1. bare W(110) surface, ordered monolayer of the alkyne C8H6 (R-C≡CH → RCC* + ½ H2, R = phenyl): BEEF-vdW on rev-vdW-DF2 geometries (remark: this kind of calculation missed its lab check) grafting density σ with minimum energy per molecule (σ = 3.54, 4.04 or 4.72) 3.54 molecules/nm²
2. bare Mo(110) surface, ordered monolayer of the alkyne C12H5F17 (R-C≡CH → RCC* + ½ H2, R = 1H,1H,2H,2H-perfluorodecyl): BEEF-vdW on rev-vdW-DF2 geometries (remark: this kind of calculation missed its lab check) grafting density σ with minimum energy per molecule (σ = 2.38, 2.86 or 3.58) 2.86 molecules/nm²
3. SiO2(0001) (α-quartz, 9.7 geminal SiOH/nm²), ordered monolayer of the aminosilane C8H21NSi (O-H* + R-SiMe2(NMe2) → O-SiMe2R* + HNMe2, R = butyl): optB88-vdW on rev-vdW-DF2 geometries (remark: this kind of calculation missed its lab check) grafting density σ with minimum energy per molecule (σ = 1.95, 2.44 or 3.25) 1.95 molecules/nm²
4. bare rutile TiO2(110), ordered monolayer of the phosphonic acid C8H19O3P (R-PO(OH)2 → RPO3H* + H*, R = octyl, H* on a surface anion): optB88-vdW on rev-vdW-DF2 geometries (remark: this kind of calculation missed its lab check; sensitive to the slab's thickness; at one density or more, not every molecule is bonded to the surface; at one density or more, protons moved, so the layer isn't quite the equation's product) grafting density σ with minimum energy per molecule (σ = 2.61, 3.49 or 5.23) 2.61 molecules/nm²
5. bare α-Al2O3(0001), ordered monolayer of the amine C4H11N (R-NH2 → RNH2*, R = butyl): r²SCAN+rVV10 on rev-vdW-DF2 geometries (remark: this kind of calculation missed its lab check) grafting density σ with minimum energy per molecule (σ = 2.56, 3.41 or 5.11) 2.56 molecules/nm²
6. bare Ru(0001), ordered monolayer of the sulfonic acid C12H26O3S (R-SO3H → RSO3* + ½ H2, R = dodecyl): optB88-vdW on rev-vdW-DF2 geometries (remark: this kind of calculation missed its lab check) grafting density σ with minimum energy per molecule (σ = 3.17, 3.97 or 4.54) 4.54 molecules/nm²
7. bare Cu(100) surface, ordered monolayer of the thiol C6H6S (R-SH → RS* + ½ H2, R = phenyl): optB88-vdW on rev-vdW-DF2 geometries (remark: this kind of calculation missed its lab check; without the metal adatoms that real thiolates bind) grafting density σ with minimum energy per molecule (σ = 3.94, 4.51 or 5.26) 3.94 molecules/nm²
8. bare wurtzite ZnO(10-10), ordered monolayer of the phosphonic acid C8H19O3P (R-PO(OH)2 → RPO3H* + H*, R = octyl, H* on a surface anion): optB88-vdW on rev-vdW-DF2 geometries (remark: this kind of calculation missed its lab check; at one density or more, a proton has passed between the heads, so the equation gives their average form; at one density or more, protons moved, so the layer isn't quite the equation's product) grafting density σ with minimum energy per molecule (σ = 2.39, 2.98 or 3.98) 2.98 molecules/nm²